Formula & Space group & Case & Theory & Theoretical energy band gap [eV] & expt. \\
\hline
KLi6PO6 & R-3m & - & HSE06 & 5.90 & - \\
PdSe & P42/mmc & at 1.5 GPa & r2SCAN & 0.00 & PdSe (B34, P42/m): band gap = 0.2 eV (polycrystal, thermal gap, n-type) \\
intermetallic CaCuAl & I4/mmm & - & r2SCAN & 0.00 & - \\
AgCuSc2S4 & I-42m & - & HSE06 & 2.53 & - \\
Ca3SeSiC2 & Cmmm & - & HISS & 1.84 & - \\
intermetallic NiPt & R-3m & +0.75% (10-10) biaxial strain & rev-vdW-DF2 & 0.00 & unstrained Pt0.5Ni0.5 (alloy, disordered fcc, Fm-3m): band gap = 0 eV (a metal, no gap) \\
scandium aluminum nitride ScAl3N4 & Amm2 & -1% (010) biaxial strain & r2SCAN & 3.39 & - \\
orthorhombic copper germanium selenide & - & -1% (010) biaxial strain & WC & 0.00 & unstrained Cu2GeSe3 (Imm2): band gap = 0.78 eV (direct) \\
As2Se3 (arsenic(III) selenide) & C2/m & - & HISS & 1.28 & As2Se3 (amorphous): optical gap = 1.76 eV (298 K, Tauc gap) \\
SrCuSi & P-6m2 & - & HSE06 & 0.00 & - \\
lanthanum palladium manganese germanide LaPdMnGe2 & I-4m2 & -1% (110) biaxial strain & HSE06 & 0.00 & - \\
intermetallic CoPdNi2 & R3m & +1.2% (0001) biaxial strain & rMS-RPBEl & 0.00 & - \\